formula & case & method & remark & quadrupole coupling C_Q of ¹⁷O [MHz] \\
\hline
amorphous In-Ga-Zn-O (In:Ga:Zn = 4:1:1) & O atom (bonded to 3 In; to 3 In and 1 Zn without the defect; 2.68 Å from the defect) at an O vacancy holding two H (charge 0; as two H on metals; the missing O was bonded to 3 In and 1 Zn; nearest metals In at 2.1 Å, In at 2.1 Å, In at 2.1 Å, In at 3.3 Å and In at 3.8 Å) & HSE06 on r2SCAN geometries & such values missed their lab check; a learned potential made the glass; includes a lasting rearrangement of the glass & 5.89 \\